Simulation summary

Compound; Symmetry; Case; Functional; Remark; Result
rhombohedral Mg7Ba6; R-3m; -; GAM; -; density of states within about 0.4 eV of the Fermi level 1.018 states/eV per atom
Cd3ZnSe4; Pm; neutral Cd vacancy (site 3 of 3), 32-atom cell, from the pure elements; DFT-PBEsol; -; defect formation energy 3.19 eV
TiS; P63/mmc; Zr substituting for Ti, 1 in 18; DFT-PBEsol; -; substitution energy 0.02 eV
rhombohedral BiTlLiCs; R3m; (11-20) face, thickness t = 9.8 Å; DFT-r2SCAN; -; surface energy 0.30 J/m²
hexagonal Sr3BSbO3; P63/mmc; Bi_Sb, 1-in-6 replacement; DFT-HSE06; -; "computed widest gap near the Fermi level 2.864 eV; computed gap between filled and empty levels 2.864 eV"
Nb2Sn3; Cmce; (110) surface, 11.2 Å film; DFT-HSE06; -; computed band gap 0.00 eV
orthorhombic Ru6NbHf5; Immm; (001) face, thickness t = 20.3 Å; r2SCAN+SOC; doubtful: it includes the strain energy of another functional's geometry; surface energy 2.27 J/m²
trigonal HgCd2Mg3S6; P3m1; Ga_Hg, 1-in-4 replacement; DFT-r2SCAN; doubtful: the moment doesn't fit the electron count, so bands are partly filled on this k-mesh; "net spin moment of the cell 0.556 μB; largest spin moment on one atom 0.039 μB"
BaYF5; P4/mmm; neutral Ba vacancy, 28-atom cell; DFT-r2SCAN; -; "mean outward shift of the defect site's first shell of neighbours 0.122 Å; largest shift of a host atom 0.155 Å"
orthorhombic Zn7NiCa2; C222; Ag_Zn (site 2 of 5), 1-in-21 replacement; DFT-r2SCAN; doubtful; substitution energy 0.25 eV
rutile VO2; -; Lu_V, 1-in-8 replacement; LAK; -; "density of states within about 0.4 eV of the Fermi level 0.337 states/eV per atom; spin polarisation near the Fermi level 99.55 %; net spin moment of the cell 6 μB; largest spin moment on one atom 1.104 μB"
CuHg2BSe4; I-4; Zn substituting for B, 1 in 5; PET-MAD-S 1.6 (machine-learned potential); -; substitution energy -1.16 eV